Computed values

With RPBE, we obtain for S_Rh at the Σ3 (111)[1-10] STGB in CsCl-type RhAl (one solute atom per 0.61 nm²) (remark: not checked against measurements; the solute relaxes over 1 Å off that site) a lowest segregation energy, referenced to a substitutional site in bulk RhAl (negative values favour segregation) of -1.39 eV.